transition-state theory on optB88-vdW//r2SCAN+rVV10 (no better than guessing on published processes) predicts that the initial uptake of HfCl4 after the inhibitor CF3COOH (100 Pa; a layer with a one-molecule gap in each cell wherever it stays) on clean W(110) vs. amorphous SiO2 with 4.1 OH/nm² (at 10 Pa precursor) (remark: r2SCAN+rVV10 missed its lab check on sticking probabilities; first steps on ideal surfaces, not a film's selectivity; one patch of a glass that a learned potential made; the slab has a lower form; this approach missed its lab check on selectivity; uptake on W(110) is rough) has a decadic logarithm of the uptake rate ratio r(W(110))/r(SiO2) at 150 °C of 0.0.
RPBE on rescaled r2SCAN geometries predicts that a self-supporting film (orientation (110), thickness 2.9 nm) of cubic Mo (space group Im-3m) (13 layers of atoms, upper face decorated with ordered nitrogen adatoms (7.1 nm⁻²), J ∥ [1-1-1], T = 300 K) (remark: not checked against measurements) has a conductance per unit width in the ballistic limit (Fermi energy shifted by -0.2 eV) of 36.8 G₀/nm, a conductance per unit width in the ballistic limit (Fermi energy shifted by -0.1 eV) of 37.1 G₀/nm, a conductance per unit width in the ballistic limit (Fermi energy shifted by +0.1 eV) of 36.9 G₀/nm and a conductance per unit width in the ballistic limit (Fermi energy shifted by +0.2 eV) of 41.0 G₀/nm.
ωB97M-V//ωB97X-D3(BJ) predicts that gaseous SiI(NMe2) (name: (dimethylamido)iodosilicon) has a Si 3p character of the added electron's orbital in the geometry-optimised anion of 89 %, an I 5p character of the added electron's orbital in the geometry-optimised anion of 7 % and a r_rms (added-electron orbital, anion at its optimized geometry) of 2.0 Å.
B2GP-PLYP-D3(BJ)//ωB97X-D3(BJ) gives the dissociation of an isolated CF3CH2CHF2 molecule into CHF2CHCF3 and H⁻ upon capture of a free electron (parent molecule: 1,1,1,3,3-pentafluoropropane) (remark: not checked against measurements) a reaction threshold energy from thermochemistry at 0 K of 3.86 eV.
PBE0-D3(BJ)/SMD//B3LYP-D4 with 12 explicit outer waters gives the ligand-exchange equilibrium [Al(H2O)6]³⁺ + C6H8N3O2⁻ ⇄ [Al(C6H8N3O2)(H2O)3]²⁺ + 3 H2O in aqueous medium (ligand, in any protonation state: L-histidinate) (remark: the same calculation in ωB97M-V/SMD missed its lab check; the method's mean absolute error on like measurements is 2.2 log units) a log10 K_assoc at T = 25 °C of 10.5.
r2SCAN ΔSCF predicts that an O atom (of a hydroxyl; neighbours Zn at 2.05 Å (which has 4 O), Zn at 2.05 Å (4 O), Zn at 2.15 Å (4 O); H at 0.987 Å; 0.99 Å from the defect) at interstitial H (charge +1; as a hydroxyl; nearest metals Zn at 2.5 Å, Zn at 2.5 Å, Zn at 2.6 Å, Zn at 2.7 Å and Ga at 3.2 Å) in amorphous indium gallium zinc oxide with an atomic ratio of In:Ga:Zn = 1:1:4 (remark: a learned potential made the glass; without the cell's charged background, about 0.2 eV higher per unit of positive charge) has an O 1s core-level binding energy shift relative to the O average in the defect-free film of 1.65 eV.
ωB97M-V//r2SCAN+rVV10 gives the reaction [C4H8O]H* + HfCl4 → [C4H8O]HfCl3* + HCl at a full inhibitor layer of butanal (bound by butanal + H* → C4H9O*; 3.0 per nm²) on hydroxylated monoclinic ZrO2(-111) with 4.5 bridging OH nm⁻² (surface cell area 1.33 nm²) (remark: not checked against measurements; an unconfirmed saddle) an apparent activation energy relative to the separated reactants of -1.40 eV and a surface reaction barrier starting from the adsorbed state of 0.38 eV.
LAK on r2SCAN geometries gives an O atom (bonded to 4 Zn; 3.12 Å from the defect) at interstitial H (charge -1; as a hydroxyl; nearest metals Ga at 2.3 Å, Ga at 2.5 Å, Ga at 2.6 Å, Zn at 3.1 Å and Zn at 3.1 Å) in amorphous Ga-Zn-O with Ga:Zn = 1:2 (remark: such values missed their lab check; a learned potential made the glass; metals trap two of the electrons, and in HSE06 such forms are almost never as stable as charge +1) a ¹⁷O quadrupolar coupling constant C_Q of 4.42 MHz.
PW6B95-D3(BJ)//ωB97X-D3(BJ) predicts that the reactant complex of the gas-phase protolysis TiF4 + (CH3)2NNH2 → Ti(CH3N(CH3)NH)F3 + HF (singlet) (remark: not checked against measurements) has an enthalpy relative to the separated reactants at 298 K of -84.2 kJ mol⁻¹.
ωB97M-V//r2SCAN+rVV10 with a CCSD(T) cluster correction predicts that the reaction PH3(g) + Cl* → PH2* + HCl(g) (exchange with a surface group; the two bonds swap partners) at a surface Ge atom next to Si on chlorine-covered silicon (001) 2×1 surface (2.36 nm² supercell) (remark: not checked against measurements) has a barrier height referenced to the adsorbed state of 0.81 eV, a TS energy vs. separated reactants of 0.66 eV and an Eb,rev from an intermediate state of 0.42 eV.
PBEsol predicts that ZrO2:Ca (Pca2₁, 3.12% cation-site substitution, 1.56% of O sites vacant for charge balance) (single-domain (111) epitaxial film at +3% in-plane biaxial strain, single Zr31CaO63 SQS, 1 ∥ long axis, 3 ∥ polarization defined relative to the fluorite phase) (remark: not checked against measurements) has a stiffness tensor element c44 of 59 GPa, a stiffness tensor element c55 of 29 GPa and a stiffness tensor element c66 of 65 GPa.
RPBE//rev-vdW-DF2 gives the reaction RuCp2* → Ru(cyclo[CCHCHCHCH])(Cp)* + H* on Ru(0001) (remark: this method puts whole depositions too far uphill) a ΔE_rxn (species adsorbed separately) of -1.73 eV.
HISS predicts that an O vacancy next to 2 substitutional N on 2 neighboring O sites, near the interface of amorphous Al2O3 on amorphous InGaZnO4 (z = 1.5 Å into amorphous InGaZnO4, with z = 0 at interface 1) (remark: one site in one model; the defect moves or rebonds away from this site; the same calculation in HSE06 missed its lab check) has a thermodynamic charge-state transition energy (+4/+3) measured from the valence band top of amorphous InGaZnO4 of 1.47 eV.
PBEsol on r2SCAN geometries predicts that 1/6[11-2](111) slip in cubic AlAs (space group F-43m) (glide-set plane, n-type with a carrier density of 10×10²⁰ cm^-3) (remark: not checked against measurements) has a γ_usf with in-plane atomic positions held fixed and relaxation along the plane normal of 1278 mJ/m² and a generalised stacking fault energy at complete slip, with relaxation restricted to the normal direction of 45.2 mJ/m².
ωB97M-V//ωB97X-D3(BJ) predicts that the gas-phase ion-pair formation e⁻ + InMe(OAc) → In(OAc)⁺ + CH3⁻ + e⁻ (remark: not checked against measurements) has a reaction threshold energy from thermochemistry at 0 K of 9.50 eV.
HSE06 predicts that the Si_Al-v_Al complex in corundum (Al2O3) (ground-state structure at each charge state q) (remark: the supercell may bias an open shell's anisotropy; not checked against measurements) has a slope of the defect formation energy versus biaxial strain in the (001) plane (tensile positive) for charge state 0 of 83 meV/%, a dE_f/dε for uniaxial stress ∥ [100] (ε > 0 in tension, q = 0, min. over orientations) of 15 meV/% and a dE_f/dε for uniaxial stress ∥ [100] (ε > 0 in tension, q = 0, max. over orientations) of 44 meV/%.
r2SCAN-D4/SMD//B3LYP-D4 predicts that Si-N bond breaking by H2O (H3PO4-assisted, aqueous, Si3N4 cluster model Si(NH2)3-N(SiH3)2) (with 3 extra explicit water molecules and 1 M etchant, via an associative route) (remark: this method missed its lab check; in ωB97M-V/SMD it lies below a neighboring minimum, so is no barrier from that side) has a ΔG‡ for H transfer via TS3 measured from the separated reactants at 25 °C of -63.6 kJ mol⁻¹.
r2SCAN with semicore states gives an O atom (bonded to 1 Ga and 2 Zn at 1.84 to 1.97 Å) in InGaZnO4 in the amorphous phase (quenched sample no. 2, free of defects) (remark: such values missed their lab check; a learned potential made the glass) a ¹⁷O quadrupolar coupling constant C_Q of 5.93 MHz.
PBE0-D3(BJ)/SMD//B3LYP-D4 with no outer waters gives the aqueous conversion of [Co(C4H5NO4)(H2O)3] (octahedral, quartet, ligand bound by 1 amine N and 2 carboxyl O) to [Co(C4H5NO4)(H2O)2] (trigonal bipyramidal, quartet, ligand bound by 1 amine N and 2 carboxyl O) (balanced by liquid water; ligand, in any protonation state: iminodiacetate) (remark: not checked against measurements) a standard ΔG at 25 °C of 5.7 kJ mol⁻¹.
r2SCAN+rVV10 predicts that the reaction Ge-H* + Ge2H6 → Ge-GeH2(GeH3)* + H2 on H-capped germanium (100)-(2×1) surface, one H on each atom of the dimers (surface cell area 1.28 nm²) (remark: this method missed its lab check on barriers; a lower path may exist) has a surface reaction barrier starting from the adsorbed state of 1.76 eV and an apparent activation energy relative to the separated reactants of 1.38 eV.
r2SCAN gives the Ga_B defect in cubic BN a net atomic charge of Ga from Bader analysis, defect charge state 0 of 1.72 e.
r2SCAN on PBEsol geometries predicts that aluminum replacing tungsten at the 71-degree mixed (1/2)⟨111⟩ dislocation in cubic W (space group Im-3m) (b = 1/2⟨111⟩, ξ ∥ ⟨111⟩, (110) glide plane, defect repeated periodically every 8.2 Å along the line) (remark: this method missed its lab check) has a binding energy to the dislocation (positive = attractive) of 0.69 eV.
rev-vdW-DF2 predicts that MoO2Br adsorbed on the Si-terminated (10-11) surface of hexagonal MoSi2 (remark: this method missed its lab check on binding energies) has a ΔG_ads (harmonic approximation, 200 °C, 10 Pa) of -3.30 eV, a ΔG_ads (harmonic approximation, 300 °C, 10 Pa) of -2.99 eV and a ΔG_ads (harmonic approximation, 400 °C, 10 Pa) of -2.69 eV.
HSE06+rVV10 on r2SCAN+rVV10 geometries predicts that Nb (single atom) / free-standing 1L h-BN with one V_N (remark: the same calculation in r2SCAN+rVV10 missed its lab check; a lower state that displaces an atom of the sheet isn't counted) has a binding strength at the deepest site, measured from the isolated atom (positive if bound) of 4.00 eV and an energy change from an adatom on the pristine sheet to the most stable site of -3.08 eV.